First-principles data

1. Ta₂N (space group P3̄1m), Pt solute, chemical potentials bounded by the elemental phases or spontaneous vacancy formation, competing compounds not considered: RPBE on r2SCAN geometries (remark: the same calculation in r2SCAN missed its lab check; this route is in doubt) equilibrium activation energy for diffusion by the Ta vacancy mechanism, relative to its most stable site (Ta-rich limit) 5.20 eV, activation energy for Ta-vacancy-mediated diffusion at equilibrium under N-rich conditions, referenced to the most stable site 4.03 eV
2. TaN (space group P-62m), dissolved Mg, rich limits set by the pure elements or spontaneous vacancies, ignoring other compounds: r2SCAN (remark: this method missed its lab check; may not be converged with the cell's size; this route is in doubt) equilibrium activation energy for diffusion by the Ta vacancy mechanism, relative to its most stable site (Ta-rich limit) 7.22 eV, activation energy for Ta-vacancy-mediated diffusion at equilibrium under N-rich conditions, referenced to the most stable site 4.52 eV